First-principles data

PBEsol predicts that KBSe2 (Cm) (pressurized to 5 GPa) has a density of states within about 0.2 eV of the Fermi level of 0.349 states/eV per atom and a mean Fermi velocity of 3.917 10⁵ m/s.